Simulation summary

revTPSS run on Mo2W3NbC3 in P3m1, no. 156 finished: DOS within ~0.2 eV of E_F = 0.463 states/eV per atom
HSE03 run on Au2TaMg in P4/mmm, no. 123, in the MgTaIr2 lattice finished: calculated E_g = 0.00 eV
r²SCAN run on BeZn3S4 in R3m finished: relative energy vs. the P-43m polymorph = 17.05 meV/atom
HSE06 run on ZnCaSi in C2/m, no. 12 finished: calculated E_g = 0.00 eV
HSE06 run on ordered Mg0.6Zn0.4 in Immm, no. 71 finished: calculated E_g = 0.00 eV
PBEsol run on ScCsO2 in P4/nmm, no. 129 finished: low-frequency dielectric constant = 9.8
HISS run on TiAgF6 in P-1 finished: largest local spin magnetic moment μ_spin = 0.766 μ_B
PBEsol run on NiFeMn2 in Pmm2, no. 25 finished: shear sound speed (polycrystalline) = 4.073 km/s, Debye temperature from elastic constants = 624.2 K
rVV10 run on HgP2 in P63/mmc, at 8 GPa finished: volumetric change = -17.92 %
PBEsol run on chalcopyrite NaPN2 finished: average electron effective mass = 0.88 m_e
SG4 run on rock-salt aluminium nitride, biaxially strained by -1% in the (110) plane finished: strain energy = 3.720 meV/atom, avg. in-plane stress (+ = tension) = -7.135 GPa
rVV10 run on Sn3SSe5 in R3, no. 146, applied [1-100]–[11-20] shear of +2.4% finished: strain energy = 1.577 meV/atom, tangential stress = 0.795 GPa